Simulation summary

According to LDA+SOC, the Ba-Cu-Zn-Al compound Ba2CuZnAl2 [P-6m2, no. 187] (remark: doubtful: it includes the strain energy of another functional's geometry) has a formation energy of -0.08 eV/atom.

According to HSE06 hybrid DFT, ordered Ga0.5In0.5F2 [C2/c, no. 15] has a formation energy of -2.44 eV/atom.

At the HSE06 hybrid DFT level, lanthanum tantalum oxide (LaTaO4) [Cmc21, no. 36] shows a formation energy of -3.36 eV/atom.

At the DFT-LDA level, the Pt-Pd-Au compound Pt4Pd3Au5 [Cm, no. 8] (remark: doubtful: it includes the strain energy of another functional's geometry) shows a formation energy of 0.01 eV/atom.

According to r2SCAN meta-GGA, dolomite CaMgC2O6 [R-3, no. 148] has a formation energy of -2.35 eV/atom. In the lab, it shows a formation enthalpy of -2333 kJ/mol, or -2.4179 eV/atom (dolomite, 298.15 K).

According to WC, BaMgBiF [P4/nmm] (remark: doubtful: it includes the strain energy of another functional's geometry) has a formation energy of -1.89 eV/atom.

At the rVV10 level, Ge2TiF8 [C2/m, no. 12] shows a formation energy of -2.81 eV/atom.

According to BLYP, Ca3BeN2O [P4/mmm, no. 123] has a formation energy of -1.73 eV/atom.